{"formula": "monoclinic tin(IV) pyrophosphate (SnP2O7)", "sg": "P2_1/c, #14", "xc": "DFT (r2SCAN)", "second-order elastic constant C46 [GPa]": 6.8}
{"formula": "high-pressure cesium pentaborate", "xc": "DFT (r2SCAN)", "second-order elastic constant C44 [GPa]": 99.5, "second-order elastic constant C55 [GPa]": 26.7, "second-order elastic constant C66 [GPa]": 35.0}
{"formula": "tetragonal Er5Au2Bi", "sg": "I4/mcm, #140", "xc": "DFT (r2SCAN)", "second-order elastic constant C11 [GPa]": 103, "second-order elastic constant C12 [GPa]": 54.1, "second-order elastic constant C13 [GPa]": 54.9, "second-order elastic constant C33 [GPa]": 93.9, "second-order elastic constant C44 [GPa]": 42.8, "second-order elastic constant C66 [GPa]": 17.0}
{"formula": "Pd5InSi", "sg": "P4/mmm", "xc": "DFT (r2SCAN)", "second-order elastic constant C11 [GPa]": 225, "second-order elastic constant C12 [GPa]": 154, "second-order elastic constant C13 [GPa]": 129, "second-order elastic constant C33 [GPa]": 238, "second-order elastic constant C44 [GPa]": 60.5, "second-order elastic constant C66 [GPa]": 93.3}
{"formula": "monoclinic FeGa2(PO4)3", "sg": "C2, #5", "xc": "r2SCAN+U", "second-order elastic constant C11 [GPa]": 56.0, "second-order elastic constant C12 [GPa]": 18.3, "second-order elastic constant C13 [GPa]": 23.3, "second-order elastic constant C22 [GPa]": 60.9, "second-order elastic constant C23 [GPa]": 18.7, "second-order elastic constant C33 [GPa]": 91.8}
{"formula": "tetragonal Fe6GaSi", "sg": "P4/mmm, #123", "xc": "DFT (r2SCAN)", "second-order elastic constant C11 [GPa]": 214, "second-order elastic constant C12 [GPa]": 151, "second-order elastic constant C13 [GPa]": 151, "second-order elastic constant C33 [GPa]": 218, "second-order elastic constant C44 [GPa]": 124, "second-order elastic constant C66 [GPa]": 126}
{"formula": "Mg4AgZn3", "sg": "R-3m", "xc": "DFT (r2SCAN)", "second-order elastic constant C11 [GPa]": 116, "second-order elastic constant C12 [GPa]": 40.8, "second-order elastic constant C13 [GPa]": 24.7, "second-order elastic constant C33 [GPa]": 136, "second-order elastic constant C44 [GPa]": 24.5, "second-order elastic constant C14 [GPa]": -21.8}
{"formula": "monoclinic Y3Ag2In4", "sg": "C2/m, #12", "xc": "DFT (r2SCAN)", "second-order elastic constant C44 [GPa]": 44.6, "second-order elastic constant C55 [GPa]": 32.9, "second-order elastic constant C66 [GPa]": 40.9, "second-order elastic constant C15 [GPa]": -14.1, "second-order elastic constant C25 [GPa]": -3.9, "second-order elastic constant C35 [GPa]": -9.8}